{"compound": "HfO2", "space_group": "Pca21", "system": "N on O's site next to interstitial H, charge +1, spin 1/2, on the O site with 3 Hf at a mean 2.10 Å, about C1 symmetry, nucleus: H with 1 N at 1.02 Å and 1 Hf at 2.56 Å, part of the defect, 1.02 Å from the atom with the most spin", "method": "HSE", "remark": "this charge is never the stable one; the electron may be partly the host's own", "principal ¹H hyperfine value (smallest in size) [MHz]": 14.7, "principal ¹H hyperfine value (middle in size) [MHz]": -39.1, "principal ¹H hyperfine value (largest in size) [MHz]": -72.7}
{"compound": "h-BN", "system": "H_{i}–C_{B}, at the measured lattice, charge +1, spin 1/2, about C3v symmetry, nucleus: H with 1 C at 1.20 Å, part of the defect and with the most spin", "method": "HSE", "remark": "this charge is never the stable one", "principal ¹H hyperfine value (smallest in size) [MHz]": 458, "principal ¹H hyperfine value (middle in size) [MHz]": 458, "principal ¹H hyperfine value (largest in size) [MHz]": 507}
{"compound": "B1 MgO", "system": "H_{i}–Ti_{Mg}, charge -1, spin 1, about C3v symmetry, nucleus: H with 1 Ti at 1.69 Å and 3 Mg at 1.79 Å, part of the defect, 1.69 Å from the atom with the most spin", "method": "HSE", "principal ¹H hyperfine value (smallest in size) [MHz]": -0.64, "principal ¹H hyperfine value (middle in size) [MHz]": -34.1, "principal ¹H hyperfine value (largest in size) [MHz]": -34.1}
{"compound": "ZrSiO4", "space_group": "I41/amd", "system": "Al on Si's site next to interstitial H, charge +1, spin 1/2, about C1 symmetry, nucleus: H with 1 O at 0.98 Å and 1 Zr at 2.53 Å, part of the defect, 2.53 Å from the atom with the most spin", "method": "HSE", "principal ¹H hyperfine value (smallest in size) [MHz]": -1.77, "principal ¹H hyperfine value (middle in size) [MHz]": -4.87, "principal ¹H hyperfine value (largest in size) [MHz]": 8.02}